DFT results

Task: estimate the r²SCAN result for Gd$_3$Ni$_6$Si$_2$ (Im-3m).
Answer: Gd-site V$_{zz}$ 16.3 ×10²¹ V/m², electric field gradient asymmetry η at the gadolinium nucleus 0.01, magnitude of C$_Q$(Gd) 502 MHz, frequency of the uppermost Gd NQR line 251 MHz, Ni-site V$_{zz}$ 1.77 ×10²¹ V/m² and electric field gradient asymmetry η at the nickel nucleus 0.23

Task: estimate the r²SCAN result for Y$_3$Pd$_2$Ga$_9$ (Immm).
Answer: Pd-site V$_{zz}$ 1.37 ×10²¹ V/m², electric field gradient asymmetry η at the palladium nucleus 0.66, magnitude of C$_Q$(Pd) 21.8 MHz and frequency of the uppermost Pd NQR line 6.11 MHz